| compound | space group | system | functional | remark | result |
|---|---|---|---|---|---|
| GaAs | F$\bar{4}$3m, cubic | interstitial O at the As-core 90° Lomer dislocation, Burgers vector 1/2⟨110⟩, line along ⟨110⟩, glide plane (001), core structure: 5/7 ring, one defect per 16.0 Å of line | HSE06 on r2SCAN geometries | not checked against measurements; includes the potential of a charged line, which depends on the cell; the crystal between the cell's cores is strongly sheared | transition level above the bulk valence band (0/-2, at the core) 0.56 eV |
| SiC | F$\bar{4}$3m, cubic | B_C at the Si-core Lomer edge dislocation, Burgers vector 1/2⟨110⟩, line along ⟨110⟩, glide plane (001), core structure: 5/7 ring, one defect per 12.3 Å of line | r2SCAN meta-GGA | not checked against measurements; the crystal between the cell's cores is strongly sheared | transition level above the bulk valence band (0/-1, at the core) 0.75 eV; transition level above the bulk valence band (+1/0, in the bulk) 0.03 eV; transition level above the bulk valence band (0/-1, in the bulk) 0.42 eV |